Calculated properties

[RPBE ΔSCF on r2SCAN+rVV10 geometries] clean Ru(0001), surface Ru atom (bonded to 9 Ru, and to Ga of the adsorbate; level with the adsorbate-free surface's top heavy atom; one of 3 alike) beside the adsorbed product of the step GaMe3 → GaMe2* + Me*, surface concentration Γ = 0.99 nm⁻² (remark: its lab check passed, but had no case like this; the product may have lower forms): binding energy of the Ru 3d5/2 photoemission line (zero at the Fermi level, calibrated using one measured line) = 279.66 eV, EB(Ru 3d5/2) − EB(substrate Ru 3d5/2) = -0.33 eV